First-principles data

Within DFT-PBEsol, GeZrO4 in P4/mmm is found to have a formation energy from the elements of -2.22 eV per atom. Within r2SCAN+D4, Li₂SrSi₂ in I4/mmm (remark: doubtful: it includes the strain energy of another functional's geometry) is found to have a formation energy from the elements of -0.35 eV per atom. Within rev-vdW-DF2, Cd3SO6 in P21/m is found to have a formation energy from the elements of -1.30 eV per atom. CdSn5O6 in Cm was studied in rVV10 (remark: doubtful: it includes the strain energy of another functional's geometry), where its formation energy from the elements equals -1.37 eV per atom. Within DFT-r2SCAN, WTa₃C₄ in Pmmm is found to have a formation energy from the elements of -0.48 eV per atom. Within DFT-PBEsol, TiTaAlC in P-3m1 is found to have a formation energy from the elements of -0.68 eV per atom. Within MACE-MPA-0 (machine-learned potential), Cd₂B₂O₅ in P1̄ is found to have a formation energy from the elements of -2.01 eV per atom. Within DFT-PBE, NbScO₄ in P4̄m2 (remark: doubtful: it includes the strain energy of another functional's geometry) is found to have a formation energy from the elements of -3.01 eV per atom.